{"compound": "gaseous Al(O)Me", "system": "name: methyloxoaluminium", "method": "r²SCAN-D4//ωB97X-D3(BJ)", "remark": "not checked against measurements", "vertical IE [eV]": 9.51, "adiabatic ionization energy [eV]": 9.22, "vertical electron affinity [eV]": 0.39, "adiabatic electron affinity (AEA) [eV]": 0.97, "negative-ion vertical detachment energy [eV]": 1.55}
{"compound": "gaseous WHCl5", "system": "name: pentachlorohydridotungsten", "method": "PBE0-D3(BJ)//ωB97X-D3(BJ)", "remark": "not checked against measurements", "vertical IE [eV]": 10.30, "adiabatic ionization energy (AIE) including structural rearrangement of the cation [eV]": 7.45, "vertical electron affinity [eV]": 3.26, "adiabatic electron affinity (AEA) [eV]": 3.69, "negative-ion vertical detachment energy [eV]": 3.92}
{"compound": "gaseous GeI2", "system": "name: diiodogermylene", "method": "ωB97M-V//ωB97X-D3(BJ)", "vertical IE [eV]": 8.99}
{"compound": "gaseous Ni(CO)3(PF3)", "system": "name: tricarbonyl(trifluorophosphine)nickel", "method": "r²SCAN-D4//ωB97X-D3(BJ)", "remark": "not checked against measurements; the double hybrid and the other functionals disagree", "vertical IE [eV]": 9.11, "adiabatic ionization energy [eV]": 8.77}
{"compound": "gaseous SiMe2(NEt2)", "system": "name: (diethylamido)dimethylsilicon", "method": "r²SCAN-D4//ωB97X-D3(BJ)", "remark": "not checked against measurements", "vertical IE [eV]": 6.29, "adiabatic ionization energy [eV]": 5.40, "vertical electron affinity [eV]": 0.03, "adiabatic electron affinity (AEA) [eV]": 0.70, "negative-ion vertical detachment energy [eV]": 1.45}
{"compound": "gaseous InCl(NH2)", "system": "name: amidochloroindium", "method": "r²SCAN-D4//ωB97X-D3(BJ)", "remark": "not checked against measurements", "vertical IE [eV]": 8.51, "adiabatic ionization energy [eV]": 7.55, "vertical electron affinity [eV]": 1.91, "adiabatic electron affinity (AEA) [eV]": 2.45, "negative-ion vertical detachment energy [eV]": 2.79}
{"compound": "gaseous InClI", "system": "name: chloroiodoindium", "method": "CCSD(T)//ωB97X-D3(BJ)", "remark": "not checked against measurements", "vertical IE [eV]": 8.48, "adiabatic ionization energy [eV]": 7.71, "adiabatic electron affinity (AEA) [eV]": 3.33}
{"compound": "gaseous Ru(cod)(CO)3", "system": "name: tricarbonyl(1,5-cyclooctadiene)ruthenium", "method": "PBE0-D3(BJ)//ωB97X-D3(BJ)", "remark": "not checked against measurements", "vertical IE [eV]": 7.55, "adiabatic ionization energy [eV]": 6.71, "EA (adiabatic, to the rearranged anion) [eV]": 0.52, "E(neutral) − E(anion) at the rearranged anion geometry [eV]": 1.64}
{"compound": "gaseous Ni(dmamp)", "system": "name: (1-dimethylamino-2-methyl-2-propoxo)nickel", "method": "PBE0-D3(BJ)//ωB97X-D3(BJ)", "remark": "not checked against measurements", "vertical IE [eV]": 6.39, "adiabatic ionization energy [eV]": 6.20, "vertical electron affinity [eV]": 0.23}
{"compound": "gaseous Mg(OH)(OEt)", "system": "name: ethoxo(hydroxo)magnesium", "method": "r²SCAN-D4//ωB97X-D3(BJ)", "remark": "not checked against measurements", "vertical IE [eV]": 8.91, "adiabatic ionization energy [eV]": 8.68, "adiabatic electron affinity (AEA) [eV]": 0.49, "negative-ion vertical detachment energy [eV]": 1.21}
{"compound": "gaseous Ru(C2H4)(CO)4", "system": "name: tetracarbonyl(ethylene)ruthenium", "method": "PBE0-D3(BJ)//ωB97X-D3(BJ)", "remark": "not checked against measurements", "vertical IE [eV]": 8.38, "adiabatic ionization energy [eV]": 7.52, "adiabatic electron affinity (AEA) [eV]": 0.67, "negative-ion vertical detachment energy [eV]": 1.85}
{"compound": "gaseous Te(OH)(OMe)", "system": "name: hydroxo(methoxo)tellurium", "method": "CCSD(T)//ωB97X-D3(BJ)", "remark": "not checked against measurements", "vertical IE [eV]": 8.42, "adiabatic ionization energy [eV]": 8.14, "adiabatic electron affinity (AEA) [eV]": 1.03, "negative-ion vertical detachment energy [eV]": 2.68}
{"compound": "gaseous pyridazine", "method": "PBE0-D3(BJ)//ωB97X-D3(BJ)", "vertical IE [eV]": 9.03, "adiabatic ionization energy [eV]": 8.43}
{"compound": "gaseous GeClI2", "system": "name: chlorodiiodogermyl radical", "method": "B2GP-PLYP-D3(BJ)//ωB97X-D3(BJ)", "remark": "not checked against measurements", "vertical IE [eV]": 8.51, "adiabatic ionization energy [eV]": 7.78, "adiabatic electron affinity (AEA) [eV]": 3.73}
{"compound": "gaseous FeI(CO)4", "system": "name: tetracarbonyliodoiron", "method": "PBE0-D3(BJ)//ωB97X-D3(BJ)", "remark": "not checked against measurements", "vertical IE [eV]": 8.20, "adiabatic ionization energy [eV]": 8.10}
{"compound": "gaseous OsMe4", "system": "name: tetramethylosmium", "method": "PBE0-D3(BJ)//ωB97X-D3(BJ)", "remark": "not checked against measurements", "vertical IE [eV]": 7.14, "adiabatic ionization energy [eV]": 7.04, "adiabatic electron affinity (AEA) [eV]": 0.10, "negative-ion vertical detachment energy [eV]": 1.27}
{"compound": "gaseous Si(allyl)Cl3", "system": "name: (allyl)trichlorosilane", "method": "B2GP-PLYP-D3(BJ)//ωB97X-D3(BJ)", "remark": "not checked against measurements", "vertical IE [eV]": 9.79, "adiabatic ionization energy [eV]": 9.20, "adiabatic electron affinity (AEA) [eV]": 0.34, "negative-ion vertical detachment energy [eV]": 2.56}
{"compound": "gaseous AgBr", "system": "name: silver monobromide", "method": "B2GP-PLYP-D3(BJ)//ωB97X-D3(BJ)", "remark": "includes a large, rough spin-orbit shift", "vertical IE [eV]": 9.36}
{"compound": "gaseous AlMe2(NMe3)", "system": "name: dimethyl(trimethylamine)aluminium", "method": "ωB97M-V//ωB97X-D3(BJ)", "remark": "not checked against measurements", "vertical IE [eV]": 5.45, "adiabatic ionization energy [eV]": 4.48, "adiabatic electron affinity (AEA) [eV]": 0.23, "negative-ion vertical detachment energy [eV]": 0.74}
{"compound": "gaseous C2F", "system": "name: fluoroethynyl radical", "method": "PBE0-D3(BJ)//ωB97X-D3(BJ)", "remark": "not checked against measurements", "vertical IE [eV]": 11.36, "vertical electron affinity [eV]": 2.91, "negative-ion vertical detachment energy [eV]": 3.34}
{"compound": "gaseous InH(NMe2)2", "system": "name: bis(dimethylamido)hydridoindium", "method": "r²SCAN-D4//ωB97X-D3(BJ)", "remark": "not checked against measurements", "vertical IE [eV]": 6.91, "adiabatic ionization energy [eV]": 6.86, "adiabatic electron affinity (AEA) [eV]": 0.76, "negative-ion vertical detachment energy [eV]": 1.60}
{"compound": "gaseous ZrCl2I", "system": "name: dichloroiodozirconium", "method": "ωB97M-V//ωB97X-D3(BJ)", "vertical IE [eV]": 7.92}
{"compound": "gaseous NbOCl2", "system": "name: dichlorooxoniobium", "method": "CCSD(T)//ωB97X-D3(BJ)", "remark": "not checked against measurements", "vertical IE [eV]": 9.01, "adiabatic ionization energy [eV]": 8.66, "vertical electron affinity [eV]": 1.82}
{"compound": "gaseous WHCl4", "system": "name: tetrachlorohydridotungsten", "method": "r²SCAN-D4//ωB97X-D3(BJ)", "remark": "not checked against measurements", "vertical IE [eV]": 8.11, "adiabatic ionization energy [eV]": 7.94, "vertical electron affinity [eV]": 2.25, "adiabatic electron affinity (AEA) [eV]": 2.91, "negative-ion vertical detachment energy [eV]": 3.30}
{"compound": "gaseous Al(nPr)Cl", "system": "name: chloro(propyl)aluminium", "method": "ωB97M-V//ωB97X-D3(BJ)", "remark": "not checked against measurements", "vertical IE [eV]": 7.43, "vertical electron affinity [eV]": 1.13, "adiabatic electron affinity (AEA) [eV]": 1.59, "negative-ion vertical detachment energy [eV]": 1.90}
{"compound": "gaseous TaO2H", "system": "name: hydridodioxotantalum", "method": "r²SCAN-D4//ωB97X-D3(BJ)", "remark": "not checked against measurements", "vertical IE [eV]": 10.42, "adiabatic ionization energy (AIE) including structural rearrangement of the cation [eV]": 7.94, "vertical electron affinity [eV]": 2.11, "adiabatic electron affinity (AEA) [eV]": 2.21, "negative-ion vertical detachment energy [eV]": 2.46}
{"compound": "gaseous GaF3(OMe2)", "system": "name: (dimethyl ether)trifluorogallium", "method": "ωB97M-V//ωB97X-D3(BJ)", "remark": "not checked against measurements", "vertical IE [eV]": 12.25, "adiabatic IP (cation fragments into a weakly bound complex) [eV]": 10.68, "adiabatic electron affinity (anion is a weakly bound complex of fragments) [eV]": 0.86, "vertical photodetachment energy of the anion (loosely associated fragments) [eV]": 3.51}
{"compound": "gaseous ZnMeF", "system": "name: fluoro(methyl)zinc", "method": "PBE0-D3(BJ)//ωB97X-D3(BJ)", "vertical IE [eV]": 11.30}
{"compound": "gaseous GeFBr", "system": "name: bromofluorogermylene", "method": "B2GP-PLYP-D3(BJ)//ωB97X-D3(BJ)", "vertical IE [eV]": 10.52}
{"compound": "gaseous SnH2(OH2)", "system": "name: aquadihydridotin", "method": "B2GP-PLYP-D3(BJ)//ωB97X-D3(BJ)", "remark": "not checked against measurements", "vertical IE [eV]": 8.25, "adiabatic IP (cation fragments into a weakly bound complex) [eV]": 6.98, "vertical electron affinity [eV]": 0.15, "adiabatic electron affinity (anion is a weakly bound complex of fragments) [eV]": 1.06, "vertical photodetachment energy of the anion (loosely associated fragments) [eV]": 1.52}
{"compound": "gaseous CHBr", "system": "name: bromomethylene", "method": "r²SCAN-D4//ωB97X-D3(BJ)", "remark": "this method's mean absolute error is over its lab check's limit; a ground state's spin is unsure", "vertical IE [eV]": 9.47}
{"compound": "gaseous CpH", "system": "name: cyclopentadiene", "method": "ωB97M-V//ωB97X-D3(BJ)", "vertical IE [eV]": 8.51, "adiabatic ionization energy [eV]": 8.29}